Calculated properties

Sb adatom at a close-packed V(110) step by transition-state theory on RPBE with PBEsol's prefactor (remark: the same calculation in r2SCAN+rVV10 missed its lab check on barriers; the program warned about an electronic state) => rate per path of descending the step by a hop (25 °C) 8.2e-06 s⁻¹, rate per path of descending the step by a hop (100 °C) 0.026 s⁻¹, rate per path of descending the step by a hop (250 °C) 250 s⁻¹, rate per path of descending the step by a hop (400 °C) 41000 s⁻¹
one adsorbed tin atom at a step with a triangular microfacet (B type) on the (0001) surface of titanium by transition-state theory on RPBE with PBEsol's prefactor (remark: the same calculation in r2SCAN+rVV10 missed its lab check on barriers; the adatom is metastable, as it's lower once it enters or rearranges the surface) => rate per path of descending the step by a hop (25 °C) 5.2e-07 s⁻¹, rate per path of descending the step by a hop (100 °C) 0.0024 s⁻¹, rate per path of descending the step by a hop (250 °C) 38 s⁻¹, rate per path of descending the step by a hop (400 °C) 7900 s⁻¹
single antimony adatom at an A-type step, with its square microfacet, on Au(111) by transition-state theory on PBEsol with r2SCAN+rVV10's prefactor (remark: the same calculation in r2SCAN+rVV10 missed its lab check on barriers) => rate per path of descending the step by a hop (25 °C) 6600 s⁻¹, rate per path of descending the step by a hop (100 °C) 340000 s⁻¹, rate per path of descending the step by a hop (250 °C) 3.1e+07 s⁻¹, rate per path of descending the step by a hop (400 °C) 3.8e+08 s⁻¹
one adsorbed indium atom at a step with a triangular microfacet (B type) on the (111) surface of copper by transition-state theory on PBEsol with r2SCAN+rVV10's prefactor (remark: the same calculation in r2SCAN+rVV10 missed its lab check on barriers) => rate per path of descending the step by a hop (25 °C) 5e+06 s⁻¹, rate per path of descending the step by a hop (100 °C) 5.6e+07 s⁻¹, rate per path of descending the step by a hop (250 °C) 9e+08 s⁻¹, rate per path of descending the step by a hop (400 °C) 4.1e+09 s⁻¹
a single Ir adatom at a B step (with a triangular microfacet) of Os(0001) by transition-state theory on RPBE with r2SCAN+rVV10's prefactor (remark: the same calculation in r2SCAN+rVV10 missed its lab check on barriers) => rate per path of descending the step by a hop (25 °C) 4.2e+07 s⁻¹, rate per path of descending the step by a hop (100 °C) 3.4e+08 s⁻¹, rate per path of descending the step by a hop (250 °C) 3.6e+09 s⁻¹, rate per path of descending the step by a hop (400 °C) 1.3e+10 s⁻¹
single tin adatom at an A-type step, with its square microfacet, on Rh(111) by transition-state theory on PBEsol (remark: the same calculation in r2SCAN+rVV10 missed its lab check on barriers) => rate per path of descending the step by a hop (25 °C) 20000 s⁻¹, rate per path of descending the step by a hop (100 °C) 750000 s⁻¹, rate per path of descending the step by a hop (250 °C) 4.7e+07 s⁻¹, rate per path of descending the step by a hop (400 °C) 4.7e+08 s⁻¹
a single Au adatom at an A step (with a square microfacet) of Re(0001) by transition-state theory on RPBE with r2SCAN+rVV10's prefactor (remark: the same calculation in r2SCAN+rVV10 missed its lab check on barriers) => rate per path of descending the step by a hop (25 °C) 3.8e+10 s⁻¹
a single Ag adatom at an A step (with a square microfacet) of Ni(111) by transition-state theory on RPBE (remark: the same calculation in r2SCAN+rVV10 missed its lab check on barriers) => rate per path of descending the step by a hop (25 °C) 3.2e+06 s⁻¹, rate per path of descending the step by a hop (100 °C) 4.2e+07 s⁻¹, rate per path of descending the step by a hop (250 °C) 7.7e+08 s⁻¹, rate per path of descending the step by a hop (400 °C) 3.9e+09 s⁻¹
a single Al adatom at an A step (with a square microfacet), with Mg in every second site of its edge, of Al(111) by transition-state theory on r2SCAN+rVV10 (remark: this method missed its lab check on barriers; the adatom is metastable, as it's lower once it enters or rearranges the surface; the added element's arrangement is assumed) => rate per path of descending the step by a hop (25 °C) 1.1 s⁻¹, rate per path of descending the step by a hop (100 °C) 450 s⁻¹, rate per path of descending the step by a hop (250 °C) 430000 s⁻¹, rate per path of descending the step by a hop (400 °C) 1.9e+07 s⁻¹
a single Au adatom at a B step (with a triangular microfacet) of Ru(0001) by transition-state theory on RPBE with PBEsol's prefactor (remark: the same calculation in r2SCAN+rVV10 missed its lab check on barriers) => rate per path of descending the step by a hop (25 °C) 6.5e+06 s⁻¹, rate per path of descending the step by a hop (100 °C) 7.1e+07 s⁻¹, rate per path of descending the step by a hop (250 °C) 1.1e+09 s⁻¹, rate per path of descending the step by a hop (400 °C) 5e+09 s⁻¹